First-principles data

Task: estimate the r²SCAN result for a neutral Nb monovacancy in AuPt9Nb2 [#123] (24-atom cell).
Answer: density of states N(E) averaged over approximately EF ± 0.4 eV 0.733 states/eV per atom

Task: estimate the r²SCAN result for Cu2MgO4 [#74] (remark: doubtful).
Answer: density of states N(E) averaged over approximately EF ± 0.4 eV 0.461 states/eV per atom, largest atomic spin magnetic moment 0.682 μ_B and spin polarisation near the Fermi level -62.05 %

Q: What does OFR2 give for a neutral Rh monovacancy in CsCl-type GaRh (32-atom cell)?
A: The density of states N(E) averaged over approximately EF ± 0.4 eV is 0.350 states/eV per atom.

Task: estimate the HSE06 result for a neutral Ni monovacancy (next to 6 Sn and 3 Y) in SnNiY [#157] (27-atom cell).
Answer: density of states N(E) averaged over approximately EF ± 0.4 eV 0.379 states/eV per atom

Q: What does PBEsol give for a neutral Fe monovacancy (next to 9 Fe and 3 Ni) in NiCoFe2 [#8] (36-atom cell)?
A: The density of states N(E) averaged over approximately EF ± 0.4 eV is 1.318 states/eV per atom, the spin polarisation near the Fermi level is -32.55 %, the total spin moment per cell is 61.46 μ_B and the largest atomic spin magnetic moment is 2.550 μ_B.

Q: What does r²SCAN give for InPtCe [#189] (remark: doubtful: the average over energy may be far from the value at the Fermi level itself, and can even change the other way)?
A: The density of states N(E) averaged over approximately EF ± 0.4 eV is 3.322 states/eV per atom.

Task: estimate the PBEsol result for NiMn3Ta2 [#194].
Answer: density of states N(E) averaged over approximately EF ± 0.4 eV 0.976 states/eV per atom, Voigt–Reuss–Hill shear modulus 120.0 GPa, polycrystalline Young's modulus (Hill) 314.2 GPa, elastic stiffness coefficient c11 449.4 GPa, elastic stiffness coefficient c12 215.2 GPa and elastic stiffness coefficient c13 168.6 GPa

Q: What does r²SCAN give for ScAuGa [P31m]?
A: The density of states N(E) averaged over approximately EF ± 0.4 eV is 0.298 states/eV per atom.

Task: estimate the HSE03 result for a Na dopant on a Li site in InMgLi2 [#225] (1 in 16).
Answer: density of states N(E) averaged over approximately EF ± 0.4 eV 0.281 states/eV per atom

Task: estimate the HSEsol result for a Pt dopant on a Pd site in PdRhFe2 [#123] (1 in 8).
Answer: density of states N(E) averaged over approximately EF ± 0.4 eV 0.355 states/eV per atom, total spin moment per cell 0.000 μ_B and largest atomic spin magnetic moment 3.637 μ_B

Q: What does rev-vdW-DF2 give for neutral antisite P on the As sublattice (site 1 of 2) in Sc6As3PS2 [#12] (36-atom cell)?
A: The density of states N(E) averaged over approximately EF ± 0.4 eV is 0.314 states/eV per atom.

Task: estimate the r²SCAN result for a Ge dopant on a Pt site in 1T-platinum diselenide [#164] (1 in 9).
Answer: density of states N(E) averaged over approximately EF ± 0.4 eV 0.135 states/eV per atom

Task: estimate the rMS-RPBEl result for a Se dopant on a S site (site 4 of 10) in NbZr2Hf2S10 [#156] (1 in 30).
Answer: density of states N(E) averaged over approximately EF ± 0.4 eV 0.205 states/eV per atom

Q: What does HSE03 give for ZrTa5Mo6 [Immm]?
A: The density of states N(E) averaged over approximately EF ± 0.4 eV is 0.829 states/eV per atom.

Q: What does HSE06 give for PtIrYSi2 [#129]?
A: The density of states N(E) averaged over approximately EF ± 0.4 eV is 0.254 states/eV per atom.

Task: estimate the r2SCAN+SOC result for a Sn dopant on a Bi site in BiInMg2 [#123] (1 in 8).
Answer: density of states N(E) averaged over approximately EF ± 0.4 eV 0.353 states/eV per atom